First-principles data

Si(111), with one H on each top Si atom, band of the Si-H stretch of SiH bonded to three Si (9 modes per cell), 1.2 nm² cell | rev-vdW-DF2 | harmonic wavenumber (intensity-weighted mean) 2079 cm-1
gaseous ZnCl2⁻, doublet, anion of: zinc dichloride | ωB97X-D3(BJ) | harmonic wavenumber (mode 1 of 3 in ascending order) 97 cm-1 | harmonic wavenumber (mode 2 of 3 in ascending order) 277 cm-1 | harmonic wavenumber (mode 3 of 3 in ascending order) 303 cm-1
low-cristobalite SiO2(101) (single-silanol coverage: 4.9 nm⁻²), band of the bend of OH bonded to Si (mixed with the Si-O stretch of OH bonded to Si; one mode per cell) at the reacting site before the step O-SiH3* + H2O → O-SiH2(OH)* + H2 (earlier: SiH3(NiPr2) binds at O-H and loses NiPr2 as HNiPr2), supercell cross-section 1.6 nm² | r2SCAN+rVV10 (remark: such values missed their lab check in r2SCAN+rVV10) | harmonic wavenumber 880 cm-1
saturated AlN(10-10) with one Al–NH2 bond per topmost Al and one N–H bond per topmost N, band of the bend of NH bonded to three Al (2 modes per cell) at the reacting site after the step N-H* + Hf(NEtMe)4 → N-Hf(NEtMe)3* + HNEtMe, supercell cross-section 0.9 nm² | PBEsol (remark: the product may have lower forms) | harmonic wavenumber (intensity-weighted mean) 1008 cm-1
hydroxylated α-Al2O3(0001), with 15.3 bridging OH per nm², band of the bend of OH bonded to two Al (mixed with the bend of OH bonded to two Al and Hf; the highest in wavenumber of 4 such; one mode per cell) at the reacting site after the step O-H* + Hf(MeCp)2Me(OMe) → O-Hf(MeCp)2(OMe)* + CH4, 1.4 nm² cell | PBEsol (remark: such values missed their lab check in r2SCAN+rVV10; the product may have lower forms) | harmonic wavenumber 1023 cm-1
hexagonal gallium nitride, B replacing Ga, charge 0, C3v symmetry, local vibrational mode: the 2nd highest of 4, degenerate | HSE06 at r2SCAN's lattice (remark: may lie within the host's longitudinal optical band) | harmonic wavenumber 771 cm-1
hydroxylated monoclinic HfO2(-111), with 2.3 terminal OH and 2.3 bridging OH per nm², band of the bend of NH bonded to C and Hf (mixed with the bend of CH bonded to two C; C-C stretch of CH bonded to two C; the higher in wavenumber of 2 such; one mode per cell) at the reacting site after the step OH* + aniline → NHPh* + H2O, 1.3 nm² cell | r2SCAN+rVV10 (remark: such values missed their lab check in r2SCAN+rVV10; the product may have lower forms) | harmonic wavenumber 1210 cm-1 | harmonic wavenumber with D in place of H 962 cm-1
β-Si3N4(0001) functionalized with NH2 at 6.0/nm² and NH at 6.0/nm², band of the antisymmetric N-H stretch of weakly hydrogen-bonded NH2 bonded to Si (3 modes per cell) at the reacting site before the step N-H* + Si(nPr)Cl3 → N-Si(nPr)Cl2* + HCl, supercell cross-section 1.5 nm² | r2SCAN+rVV10 (remark: such values missed their lab check in r2SCAN+rVV10) | harmonic wavenumber (intensity-weighted mean) 3600 cm-1 | harmonic wavenumber with D in place of H 2654 cm-1
4H-silicon carbide, Al–H complex (Al_Si–H_i), 4H polytype, charge 0, Cs symmetry, local vibrational mode: the 2nd highest of 4, a bend or wag of H across its bond to C | PBEsol at r2SCAN's lattice | harmonic wavenumber 1398 cm-1
monoclinic zirconia (space group P21/c, no. 14), vacancy–H complex (V_O–H_i), charge -1, at a 4-fold site of O, C1 symmetry, local vibrational mode: the 2nd highest of 2 | PBEsol at r2SCAN's lattice (remark: the structure may be metastable in r2SCAN) | harmonic wavenumber (72-site cell, one k-point) 1058 cm-1
gaseous SOBr2, name: thionyl bromide | ωB97X-D3(BJ) | harmonic wavenumber (mode 1 of 6 in ascending order) 128 cm-1 | harmonic wavenumber (mode 2 of 6 in ascending order) 242 cm-1 | harmonic wavenumber (mode 3 of 6 in ascending order) 294 cm-1 | harmonic wavenumber (mode 4 of 6 in ascending order) 428 cm-1 | harmonic wavenumber (mode 5 of 6 in ascending order) 448 cm-1 | harmonic wavenumber (mode 6 of 6 in ascending order) 1290 cm-1
gaseous IF3, name: iodine trifluoride | ωB97X-D3(BJ) | harmonic wavenumber (mode 1 of 6 in ascending order) 204 cm-1 | harmonic wavenumber (mode 2 of 6 in ascending order) 204 cm-1 | harmonic wavenumber (mode 3 of 6 in ascending order) 315 cm-1 | harmonic wavenumber (mode 4 of 6 in ascending order) 579 cm-1 | harmonic wavenumber (mode 5 of 6 in ascending order) 602 cm-1 | harmonic wavenumber (mode 6 of 6 in ascending order) 686 cm-1
OH/H-terminated Ge(100)-(2×1) (one of each per dimer, all OH on the same side of the dimer row), band of the antisymmetric C-H stretch of CH3 bonded to N (the lower in wavenumber of 2 such; 9 modes per cell) at the reacting site after the step O-H* + Hf(NMe2)4 → O-Hf(NMe2)3* + HNMe2, supercell cross-section 1.3 nm² | r2SCAN+rVV10 (remark: the product may have lower forms) | harmonic wavenumber (intensity-weighted mean) 2991 cm-1 | anharmonic wavenumber (Morse estimate) 2856 cm-1 | harmonic wavenumber with D in place of H 2214 cm-1
gaseous WOI2, name: diiodooxotungsten | ωB97X-D3(BJ) | harmonic wavenumber (mode 1 of 6 in ascending order) 53 cm-1 | harmonic wavenumber (mode 2 of 6 in ascending order) 83 cm-1 | harmonic wavenumber (mode 3 of 6 in ascending order) 167 cm-1 | harmonic wavenumber (mode 4 of 6 in ascending order) 206 cm-1 | harmonic wavenumber (mode 5 of 6 in ascending order) 269 cm-1 | harmonic wavenumber (mode 6 of 6 in ascending order) 1085 cm-1
MgO (space group Fm-3m), B on Mg's site next to Na on Mg's site, charge 0, Cs symmetry, local vibrational mode: the 2nd highest of 4 | r2SCAN (remark: its lab check passed, but had no case like this) | harmonic wavenumber 1093 cm-1 | harmonic wavenumber (¹⁰B in place of ¹¹B at the defect's B) 1132 cm-1
IGZO (space group P2/m, no. 10), Mg–Si complex (Mg_Zn–Si_Ga), Ga and Zn ordered in rows, charge +1, C1 symmetry, local vibrational mode: the 4th highest of 4 | r2SCAN (remark: its lab check passed, but had no case like this) | harmonic wavenumber 782 cm-1 | harmonic wavenumber (³⁰Si in place of ²⁸Si at the defect's Si) 775 cm-1
gaseous SiBr2⁻, doublet, anion of: dibromosilylene | ωB97X-D3(BJ) | harmonic wavenumber (mode 1 of 3 in ascending order) 100 cm-1 | harmonic wavenumber (mode 2 of 3 in ascending order) 308 cm-1 | harmonic wavenumber (mode 3 of 3 in ascending order) 338 cm-1
2H-molybdenum disulfide, N–Ta complex (N_S–Ta_Mo), 2H polytype, at the measured lattice, charge 0, Cs symmetry, local vibrational mode: the highest of 4, mainly a stretch of Ta-N | RPBE | harmonic wavenumber 599 cm-1
gaseous SiHFCl⁺, singlet, cation of: chlorofluorosilyl radical | ωB97X-D3(BJ) | harmonic wavenumber (mode 1 of 6 in ascending order) 268 cm-1 | harmonic wavenumber (mode 2 of 6 in ascending order) 560 cm-1 | harmonic wavenumber (mode 3 of 6 in ascending order) 677 cm-1 | harmonic wavenumber (mode 4 of 6 in ascending order) 807 cm-1 | harmonic wavenumber (mode 5 of 6 in ascending order) 1067 cm-1 | harmonic wavenumber (mode 6 of 6 in ascending order) 2383 cm-1
gaseous RhBr3⁻, quartet, anion of: rhodium tribromide | ωB97X-D3(BJ) (remark: a ground state's spin is unsure) | harmonic wavenumber (mode 1 of 6 in ascending order) 49 cm-1 | harmonic wavenumber (mode 2 of 6 in ascending order) 50 cm-1 | harmonic wavenumber (mode 3 of 6 in ascending order) 62 cm-1 | harmonic wavenumber (mode 4 of 6 in ascending order) 188 cm-1 | harmonic wavenumber (mode 5 of 6 in ascending order) 245 cm-1 | harmonic wavenumber (mode 6 of 6 in ascending order) 246 cm-1
gaseous As(SH), name: (sulfanyl)arsenic | ωB97X-D3(BJ) | harmonic wavenumber (mode 1 of 3 in ascending order) 430 cm-1 | harmonic wavenumber (mode 2 of 3 in ascending order) 717 cm-1 | harmonic wavenumber (mode 3 of 3 in ascending order) 2732 cm-1
gaseous NbCl3⁻, quartet, anion of: niobium trichloride | ωB97X-D3(BJ) | harmonic wavenumber (mode 1 of 6 in ascending order) 46 cm-1 | harmonic wavenumber (mode 2 of 6 in ascending order) 78 cm-1 | harmonic wavenumber (mode 3 of 6 in ascending order) 78 cm-1 | harmonic wavenumber (mode 4 of 6 in ascending order) 306 cm-1 | harmonic wavenumber (mode 5 of 6 in ascending order) 356 cm-1 | harmonic wavenumber (mode 6 of 6 in ascending order) 356 cm-1
gaseous PbH3, name: lead trihydride | ωB97X-D3(BJ) | harmonic wavenumber (mode 1 of 6 in ascending order) 644 cm-1 | harmonic wavenumber (mode 2 of 6 in ascending order) 645 cm-1 | harmonic wavenumber (mode 3 of 6 in ascending order) 655 cm-1 | harmonic wavenumber (mode 4 of 6 in ascending order) 1762 cm-1 | harmonic wavenumber (mode 5 of 6 in ascending order) 1824 cm-1 | harmonic wavenumber (mode 6 of 6 in ascending order) 1824 cm-1
hydroxylated β-Ga2O3(010) surface with 5.8 terminal and 5.8 bridging OH groups per nm², band of the Ga-O stretch of OH bonded to Ga (the highest in wavenumber of 3 such; 4 modes per cell), supercell cross-section 1.4 nm² | rev-vdW-DF2 (remark: such values missed their lab check in r2SCAN+rVV10) | harmonic wavenumber (intensity-weighted mean) 626 cm-1